Calculated properties

Task: estimate the HSE06 on r2SCAN+rVV10 geometries result for monoclinic (P21/c) HfO2 with La on 6.25% of the cation sites and compensating vacancies on 1.56% of the O sites, with the dopants filling adjacent cation planes in turn, normal to the polar phase's b axis (stress-free, Hf30La2O63 cell) (remark: not checked against measurements).
Answer: highest filled level relative to the polar Pca21 phase's (aligned at the anions) -0.08 eV and lowest empty level relative to the polar Pca21 phase's (aligned at the anions) -0.03 eV

Q: What does HSE06 on r2SCAN+rVV10 geometries give for Hf0.5Zr0.5O2 with the monoclinic P21/c structure and dual cation substitution by Sr (3.12%) and Ta (6.25%) (stress-free, Zr15Hf14Ta2SrO64 SQS supercell, one configuration) (remark: not checked against measurements)?
A: The highest filled level relative to the polar Pca21 phase's (aligned at the anions) is -0.03 eV and the lowest empty level relative to the polar Pca21 phase's (aligned at the anions) is -0.04 eV.

Q: What does HSE06 on r2SCAN+rVV10 geometries give for the P21/c monoclinic phase of Hf0.25Zr0.75O2 with Ti dopants occupying 3.12% of cation sites (stress-free, Zr24Hf7TiO64 SQS supercell, one configuration) (remark: not checked against measurements)?
A: The highest filled level relative to the polar Pca21 phase's (aligned at the anions) is 0.01 eV and the lowest empty level relative to the polar Pca21 phase's (aligned at the anions) is -0.01 eV.

Q: What does HSE06 on r2SCAN+rVV10 geometries give for P42/nmc-phase ZrO2 whose cation sites are 6.25% Tm and whose O sites are 1.56% vacant, the vacancies compensating the dopant (stress-free, Zr30Tm2O63 SQS supercell, one configuration) (remark: not checked against measurements; 4f levels left out)?
A: The highest filled level relative to the polar Pca21 phase's (aligned at the anions) is -0.12 eV and the lowest empty level relative to the polar Pca21 phase's (aligned at the anions) is 0.67 eV.

Q: What does HSE06 on r2SCAN+rVV10 geometries give for Sc/H co-doped o-Hf0.5Zr0.5O2 (nonpolar Pbcn, Sc on 6.25% of cation sites, H on 3.12% of anion sites) (stress-free, Hf15Zr15Sc2O62H2 SQS supercell, one configuration) (remark: not checked against measurements)?
A: The highest filled level relative to the polar Pca21 phase's (aligned at the anions) is -0.28 eV and the lowest empty level relative to the polar Pca21 phase's (aligned at the anions) is 0.07 eV.

Q: What does HSE06 on r2SCAN+rVV10 geometries give for antipolar orthorhombic (Pbca) Hf0.5Zr0.5O2 with Tm on 12.5% of the cation sites and compensating vacancies on 3.12% of the O sites (stress-free, one quasi-random Hf14Zr14Tm4O62 cell) (remark: not checked against measurements; 4f levels left out)?
A: The highest filled level relative to the polar Pca21 phase's (aligned at the anions) is -0.08 eV and the lowest empty level relative to the polar Pca21 phase's (aligned at the anions) is -0.08 eV.